a-Te<sub>59</sub>Se<sub>30</sub>Sb<sub>11</sub> by r²SCAN with HSE06's shift (remark: a learned potential made the glass) → refractive index n at λ = 1550 nm 4.454
a-Te<sub>58</sub>Se<sub>22</sub>Ge<sub>10</sub>Sb<sub>10</sub> by r²SCAN with HSE06's shift (remark: a learned potential made the glass) → refractive index n at λ = 1550 nm 4.174
a-Te<sub>72</sub>Ge<sub>15</sub>Se<sub>13</sub> by r²SCAN with HSE06's shift (remark: a learned potential made the glass) → refractive index n at λ = 1550 nm 4.249
a-Ge<sub>50</sub>S<sub>39</sub>Sn<sub>11</sub> by r²SCAN with HSE06's shift (remark: a learned potential made the glass) → refractive index n at λ = 1550 nm 3.859
a-Se<sub>65</sub>Si<sub>35</sub> by r²SCAN with HSE06's shift (remark: a learned potential made the glass) → refractive index n at λ = 1550 nm 2.153
amorphous Ge35S50Te15 by r²SCAN with HSE06's shift (remark: a learned potential made the glass) → refractive index n at λ = 1550 nm 2.512
a-Te<sub>73</sub>Si<sub>27</sub> by r²SCAN with HSE06's shift (remark: a learned potential made the glass) → refractive index n at λ = 1550 nm 3.111
a-Se<sub>59</sub>Ge<sub>22</sub>As<sub>13</sub>Te<sub>6</sub> by r²SCAN with HSE06's shift (remark: a learned potential made the glass) → refractive index n at λ = 1550 nm 2.706
amorphous As5S52Te43 by r²SCAN with HSE06's shift (remark: a learned potential made the glass) → refractive index n at λ = 1550 nm 3.787
a-Se<sub>41</sub>Ge<sub>23</sub>Sb<sub>23</sub>Ga<sub>13</sub> by r²SCAN with HSE06's shift (remark: a learned potential made the glass) → refractive index n at λ = 1550 nm 3.971
a-Ge<sub>32</sub>Te<sub>28</sub>Se<sub>22</sub>As<sub>18</sub> by r²SCAN with HSE06's shift (remark: a learned potential made the glass) → refractive index n at λ = 1550 nm 3.848
amorphous As23Ge5Se72 by r²SCAN with HSE06's shift (remark: a learned potential made the glass) → refractive index n at λ = 1550 nm 2.698
amorphous Ge43As20Te19Se18 by r²SCAN with HSE06's shift (remark: a learned potential made the glass) → refractive index n at λ = 1550 nm 4.185
a-Se<sub>52</sub>Ge<sub>40</sub>Te<sub>8</sub> by r²SCAN with HSE06's shift (remark: a learned potential made the glass) → refractive index n at λ = 1550 nm 2.970
a-Te<sub>32</sub>As<sub>29</sub>Ge<sub>27</sub>Si<sub>12</sub> by r²SCAN with HSE06's shift (remark: a learned potential made the glass) → refractive index n at λ = 1550 nm 4.229
a-Se<sub>51</sub>Ge<sub>27</sub>As<sub>22</sub> by r²SCAN with HSE06's shift (remark: a learned potential made the glass) → refractive index n at λ = 1550 nm 2.909
a-Ge<sub>29</sub>Se<sub>27</sub>As<sub>22</sub>S<sub>22</sub> by r²SCAN with HSE06's shift (remark: a learned potential made the glass) → refractive index n at λ = 1550 nm 2.852
a-Sb<sub>42</sub>Se<sub>34</sub>Ge<sub>13</sub>Te<sub>11</sub> by r²SCAN with HSE06's shift (remark: a learned potential made the glass) → refractive index n at λ = 1550 nm 4.510
a-Te<sub>56</sub>S<sub>20</sub>Ag<sub>15</sub>Ge<sub>9</sub> by r²SCAN with HSE06's shift (remark: a learned potential made the glass) → refractive index n at λ = 1550 nm 4.484
a-Te<sub>50</sub>Sb<sub>34</sub>Se<sub>16</sub> by r²SCAN with HSE06's shift (remark: a learned potential made the glass) → refractive index n at λ = 1550 nm 4.666
amorphous Sb27Ge19Se54 by r²SCAN with HSE06's shift (remark: a learned potential made the glass) → refractive index n at λ = 1550 nm 3.512
amorphous Sb56S25Te19 by r²SCAN with HSE06's shift (remark: a learned potential made the glass) → refractive index n at λ = 1550 nm 4.840
a-S<sub>73</sub>Ge<sub>27</sub> by r²SCAN with HSE06's shift (remark: a learned potential made the glass) → refractive index n at λ = 1550 nm 2.020
a-Ge<sub>38</sub>Se<sub>31</sub>Ga<sub>26</sub>As<sub>5</sub> by r²SCAN with HSE06's shift (remark: a learned potential made the glass) → refractive index n at λ = 1550 nm 3.997